TiO2 (C2/m, monoclinic) | r2SCAN+D3(BJ)-ATM (remark: doubtful: it includes the strain energy of another functional's geometry) | formation energy -3.3 eV/atom [measured: TiO2 (phase not stated): formation enthalpy = -944.7 kJ/mol, or -3.264 eV/atom (298 K)]
YAlIn2F8 (P-1) | DFT-PBEsol | formation energy -3.1 eV/atom
Rb2BaPtO4 (I-4m2, tetragonal) | DFT-PBEsol | formation energy -1.4 eV/atom
Mg2CuAu4 (I4/mmm, tetragonal) | DFT-PBEsol | formation energy -0.3 eV/atom
HfLuB4 (Pmmm, orthorhombic) | DFT-PBEsol | formation energy -0.9 eV/atom
KNa3Pt2H4 (P-4m2, tetragonal) | DFT (LDA) | formation energy -0.3 eV/atom
Sr3CaS3O (Amm2, orthorhombic) | AM05 | formation energy -2.3 eV/atom
Mg3Zn4Te7 (R3m, rhombohedral) | AM05 (remark: doubtful: it includes the strain energy of another functional's geometry) | formation energy -0.6 eV/atom
ReNb2S2Se4 (P3m1, trigonal) | DFT (r2SCAN) (remark: doubtful: it includes the strain energy of another functional's geometry) | formation energy -0.7 eV/atom
InB3P2Sb2 (C2, monoclinic) | hybrid DFT (HSE06) | formation energy 0.2 eV/atom
Cs5AuI4 (I4/mmm, tetragonal) | DFT-PBEsol | formation energy -1.4 eV/atom
CaAg2SiS4 (I222, orthorhombic) | DFT (LDA) | formation energy -0.9 eV/atom